We ran r2SCAN+rVV10 on Si2Se (Cmcm) (orbitals: Se Si) and found that its Se p-orbital character of the CBM in the freestanding monolayer is 0.00 %, its Si s-orbital character of the CBM in the freestanding monolayer is 22 % and its Si p-orbital character of the CBM in the freestanding monolayer is 61 %.